Simulation summary

At the r2SCAN molecular dynamics level, the recoil ejection of H from the surface of Ge(100)-(2×1):H with one H per dimer Ge atom (single recoil event of 3.311 eV, outermost H knocked outward at 0° to the surface normal, 1 H-Ge bond to the substrate, 1.28 nm² supercell at 0 K) shows a magnetisation integrated within the H's atomic spheres at t = 2.26 fs of 0.00 Bohr magnetons, a magnetisation integrated within the H's atomic spheres at t = 5.24 fs of 0.00 Bohr magnetons, a magnetisation integrated within the H's atomic spheres at t = 9.65 fs of 0.32 Bohr magnetons and a magnetisation integrated within the H's atomic spheres at t = 15.81 fs of 0.36 Bohr magnetons.